DFT results

a-In-Zn-O (cation ratio In:Zn = 2:1), Zn atom (bonded to 4 O at 1.93 to 2.09 Å), non-defective cell, melt-quench realization 8 by DFT (r2SCAN) (remark: such values missed their lab check; a learned potential made the glass) => ⁶⁷Zn quadrupolar coupling constant C_Q 35.7 MHz, electric field gradient asymmetry parameter 0.44
amorphous mixed oxide of indium, gallium and zinc in the atomic proportions 2:1:3, Zn atom (bonded to 4 O; 3.17 Å from the defect) at interstitial H (charge +1; as a hydroxyl; nearest metals Zn at 2.4 Å, Zn at 2.5 Å, Zn at 2.6 Å, Ga at 2.9 Å and Zn at 3.2 Å) by HSE06 on r2SCAN geometries (remark: such values missed their lab check; a learned potential made the glass; includes a lasting rearrangement of the glass) => ⁶⁷Zn quadrupolar coupling constant C_Q -21.7 MHz
a-Ga-Zn-O (cation ratio Ga:Zn = 1:5), Zn atom (bonded to 4 O; 3.56 Å from the defect) at an O vacancy holding one H (charge +1; as H on metal; the missing O was bonded to 5 Zn; nearest metals Zn at 1.9 Å, Zn at 2.3 Å, Zn at 2.3 Å, Zn at 2.4 Å and Zn at 2.7 Å) by DFT (r2SCAN) (remark: such values missed their lab check; a learned potential made the glass) => ⁶⁷Zn quadrupolar coupling constant C_Q -21.6 MHz, electric field gradient asymmetry parameter 0.45
a-Ga-Zn-O (cation ratio Ga:Zn = 2:1), Zn atom (bonded to 5 O at 2.03 to 2.17 Å), non-defective cell, melt-quench realization 3 by HSE06 on r2SCAN geometries (remark: such values missed their lab check; a learned potential made the glass) => ⁶⁷Zn quadrupolar coupling constant C_Q 18.3 MHz
a-Ga-Zn-O (cation ratio Ga:Zn = 1:2), Zn atom (bonded to 3 O at 1.85 to 2.00 Å), non-defective cell, melt-quench realization 4 by HSE06 on r2SCAN geometries (remark: such values missed their lab check; a learned potential made the glass) => ⁶⁷Zn quadrupolar coupling constant C_Q 52.4 MHz
amorphous In-Ga-Zn oxide (In:Ga:Zn = 3:2:1), Zn atom (bonded to 4 O at 1.94 to 2.24 Å), defect-free, quenched sample 4 by HSE06 on r2SCAN geometries (remark: such values missed their lab check; a learned potential made the glass) => ⁶⁷Zn quadrupolar coupling constant C_Q 18.2 MHz
amorphous In-Ga-Zn oxide (In:Ga:Zn = 1:3:6), Zn atom (bonded to 5 O; to 4 O without the defect; 3.89 Å from the defect) at an O vacancy holding two H (charge 0; as two H on metals; the missing O was bonded to 1 Ga and 3 Zn; nearest metals Ga at 1.6 Å, Zn at 2.1 Å, Zn at 2.2 Å, Zn at 2.7 Å and Zn at 3.4 Å) by HSE06 on r2SCAN geometries (remark: such values missed their lab check; a learned potential made the glass) => ⁶⁷Zn quadrupolar coupling constant C_Q -10.8 MHz
a-In-Zn-O (cation ratio In:Zn = 1:2), Zn atom (bonded to 4 O; 3.95 Å from the defect) at an O vacancy with one H 3.9 Å away (charge -1; as H on metal; the missing O was bonded to 1 In and 3 Zn; the metals nearest to the vacant site are In at 1.7 Å, Zn at 1.8 Å, In at 2.4 Å, In at 2.5 Å and Zn at 3.2 Å) by DFT (r2SCAN) (remark: such values missed their lab check; a learned potential made the glass; it may ionize in a larger cell; metals trap two of the electrons, and in HSE06 such forms are almost never as stable as charge +1; includes a lasting rearrangement of the glass) => ⁶⁷Zn quadrupolar coupling constant C_Q 16.7 MHz, electric field gradient asymmetry parameter 0.76
amorphous mixed oxide of indium, gallium and zinc in the atomic proportions 1:2:1, Zn atom (bonded to 4 O at 1.88 to 2.06 Å), non-defective cell, melt-quench realization 5 by HSE06 on r2SCAN geometries (remark: such values missed their lab check; a learned potential made the glass) => ⁶⁷Zn quadrupolar coupling constant C_Q 30.8 MHz
a-In-Zn-O (cation ratio In:Zn = 1:3), Zn atom (bonded to 4 O at 1.94 to 2.15 Å), non-defective cell, melt-quench realization 7 by DFT (r2SCAN) (remark: such values missed their lab check; a learned potential made the glass; the sign means little, as η is near 1) => ⁶⁷Zn quadrupolar coupling constant C_Q -13.5 MHz, electric field gradient asymmetry parameter 0.98
a-Ga-Zn-O (cation ratio Ga:Zn = 5:1), Zn atom (bonded to 4 O; 3.96 Å from the defect) at an O vacancy holding two H (charge +2; as one H on metal and a hydroxyl; the missing O was bonded to 3 Ga; nearest metals Ga at 1.6 Å, Ga at 2.6 Å, Ga at 3.0 Å, Ga at 3.3 Å and Ga at 3.3 Å) by LAK on r2SCAN geometries (remark: such values missed their lab check; a learned potential made the glass) => ⁶⁷Zn quadrupolar coupling constant C_Q 37.9 MHz
amorphous mixed oxide of indium, gallium and zinc in the atomic proportions 2:1:2, Zn atom (bonded to 3 O; to 4 O without the defect; 2.31 Å from the defect) at an O vacancy (charge 0; the missing O was bonded to 2 In and 1 Zn; nearest metals In at 1.9 Å, Zn at 2.3 Å, Zn at 2.6 Å, In at 2.7 Å and Zn at 3.2 Å) by HSE06 on r2SCAN geometries (remark: such values missed their lab check; a learned potential made the glass; it may ionize in a larger cell) => ⁶⁷Zn quadrupolar coupling constant C_Q 49.2 MHz
amorphous In-Zn oxide (In:Zn = 1:5), Zn atom (bonded to 3 O at 1.89 to 1.93 Å), defect-free, quenched sample 6 by DFT (r2SCAN) (remark: such values missed their lab check; a learned potential made the glass) => ⁶⁷Zn quadrupolar coupling constant C_Q 50.9 MHz, electric field gradient asymmetry parameter 0.17
InGaZnO4 quenched into the amorphous state at 3 K ps⁻¹, Zn atom (bonded to 4 O; 3.30 Å from the defect) at an O vacancy (charge +2; the missing O was bonded to 2 In and 2 Zn; nearest metals Zn at 2.1 Å, In at 2.2 Å, In at 2.3 Å, Zn at 2.5 Å and Ga at 2.7 Å) by DFT (r2SCAN) (remark: such values missed their lab check; a learned potential made the glass; includes a lasting rearrangement of the glass) => ⁶⁷Zn quadrupolar coupling constant C_Q 20.6 MHz, electric field gradient asymmetry parameter 0.81
amorphous In-Ga-Zn oxide (In:Ga:Zn = 1:4:1), Zn atom (bonded to 4 O; 3.74 Å from the defect) at an O vacancy (charge +2; the missing O was bonded to 1 In and 3 Ga; nearest metals Ga at 2.1 Å, Ga at 2.2 Å, Ga at 2.3 Å, In at 2.5 Å and Ga at 3.1 Å) by HSE06 on r2SCAN geometries (remark: such values missed their lab check; a learned potential made the glass; includes a lasting rearrangement of the glass) => ⁶⁷Zn quadrupolar coupling constant C_Q 21.7 MHz
amorphous mixed oxide of indium, gallium and zinc in the atomic proportions 1:1:4, Zn atom (neighbours O at 1.92, 1.93, 1.97 and 1.99 Å; nearest metal Ga at 3.14 Å; 2.4 Å from the defect) at interstitial H (charge +1; as a hydroxyl; nearest metals Zn at 2.4 Å, Ga at 2.4 Å, Zn at 2.6 Å, In at 2.7 Å and Ga at 3.3 Å) by LAK on r2SCAN geometries (remark: such values missed their lab check; a learned potential made the glass; includes a lasting rearrangement of the glass) => ⁶⁷Zn quadrupolar coupling constant C_Q -10.0 MHz, electric field gradient asymmetry parameter 0.25
amorphous mixed oxide of indium, gallium and zinc in the atomic proportions 10:1:1, Zn atom (bonded to 4 O; 2.81 Å from the defect) at interstitial H (charge +1; as a hydroxyl; nearest metals In at 2.8 Å, Zn at 2.8 Å, In at 2.9 Å, Ga at 3.4 Å and In at 3.7 Å) by LAK on r2SCAN geometries (remark: such values missed their lab check; a learned potential made the glass; includes a lasting rearrangement of the glass) => ⁶⁷Zn quadrupolar coupling constant C_Q 32.2 MHz
a-In-Zn-O (cation ratio In:Zn = 5:1), Zn atom (neighbours O at 1.92, 1.92 and 1.93 Å; H at 1.70 Å; nearest metal In at 2.97 Å; 1.7 Å from the defect) at interstitial H (charge -1; as H on metal; nearest metals Zn at 1.7 Å, In at 1.9 Å, In at 2.3 Å, In at 3.1 Å and In at 3.4 Å) by LAK on r2SCAN geometries (remark: such values missed their lab check; a learned potential made the glass; usually not the lowest form at this charge) => ⁶⁷Zn quadrupolar coupling constant C_Q 19.1 MHz, electric field gradient asymmetry parameter 0.26
amorphous mixed oxide of indium, gallium and zinc in the atomic proportions 5:1:3, Zn atom (bonded to 5 O; 3.98 Å from the defect) at an O vacancy (charge 0; the missing O was bonded to 2 In and 2 Zn; nearest metals Zn at 1.6 Å, Zn at 1.7 Å, In at 2.0 Å, In at 2.3 Å and Ga at 3.3 Å) by LAK on r2SCAN geometries (remark: such values missed their lab check; a learned potential made the glass; the structure isn't a minimum in HSE06) => ⁶⁷Zn quadrupolar coupling constant C_Q -20.4 MHz
a-Ga-Zn-O (cation ratio Ga:Zn = 1:1), Zn atom (bonded to 5 O; 3.32 Å from the defect) at interstitial H (charge -1; as a hydroxyl; nearest metals Zn at 2.5 Å, Zn at 2.6 Å, Zn at 3.0 Å, Ga at 3.0 Å and Zn at 3.2 Å) by HSE06 on r2SCAN geometries (remark: such values missed their lab check; a learned potential made the glass; metals trap two of the electrons) => ⁶⁷Zn quadrupolar coupling constant C_Q 11.9 MHz
amorphous In-Ga-Zn oxide (In:Ga:Zn = 4:1:1), Zn atom (bonded to 5 O; 3.94 Å from the defect) at interstitial H (charge -1; as H on metal; nearest metals Ga at 1.6 Å, In at 2.0 Å, In at 3.1 Å, In at 3.3 Å and In at 3.4 Å) by LAK on r2SCAN geometries (remark: such values missed their lab check; a learned potential made the glass; usually not the lowest form at this charge; includes a lasting rearrangement of the glass) => ⁶⁷Zn quadrupolar coupling constant C_Q 16.6 MHz
amorphous In-Ga-Zn oxide (In:Ga:Zn = 2:1:1), Zn atom (bonded to 3 O; to 4 O without the defect; 2.86 Å from the defect) at interstitial H (charge -1; as H on metal; nearest metals In at 1.8 Å, In at 2.7 Å, Zn at 2.8 Å, Zn at 2.9 Å and Zn at 3.5 Å) by DFT (r2SCAN) (remark: such values missed their lab check; a learned potential made the glass; usually not the lowest form at this charge; the sign means little, as η is near 1) => ⁶⁷Zn quadrupolar coupling constant C_Q -47.0 MHz, electric field gradient asymmetry parameter 0.90
a-In-Zn-O (cation ratio In:Zn = 1:1), Zn atom (bonded to 4 O; 3.29 Å from the defect) at an O vacancy with one H 4.1 Å away (charge -1; as H on metal; the missing O was bonded to 2 In and 2 Zn; the metals nearest to the vacant site are Zn at 1.6 Å, In at 1.8 Å, In at 2.5 Å, In at 3.1 Å and Zn at 3.3 Å) by DFT (r2SCAN) (remark: such values missed their lab check; a learned potential made the glass; metals trap two of the electrons, and in HSE06 such forms are almost never as stable as charge +1) => ⁶⁷Zn quadrupolar coupling constant C_Q 27.4 MHz, electric field gradient asymmetry parameter 0.42
amorphous mixed oxide of indium, gallium and zinc in the atomic proportions 2:3:1, Zn atom (bonded to 5 O at 1.96 to 2.47 Å), non-defective cell, melt-quench realization 8 by DFT (r2SCAN) (remark: such values missed their lab check; a learned potential made the glass) => ⁶⁷Zn quadrupolar coupling constant C_Q -6.0 MHz, electric field gradient asymmetry parameter 0.77
amorphous mixed oxide of indium, gallium and zinc in the atomic proportions 3:1:2, Zn atom (bonded to 4 O; 3.00 Å from the defect) at an O vacancy with one H 4.0 Å away (charge -1; as H on metal; the missing O was bonded to 2 In and 2 Zn; the metals nearest to the vacant site are In at 1.3 Å, In at 1.7 Å, In at 2.8 Å, Zn at 3.8 Å and Ga at 3.8 Å) by DFT (r2SCAN) (remark: such values missed their lab check; a learned potential made the glass; metals trap two of the electrons, and in HSE06 such forms are almost never as stable as charge +1) => ⁶⁷Zn quadrupolar coupling constant C_Q -10.3 MHz, electric field gradient asymmetry parameter 0.37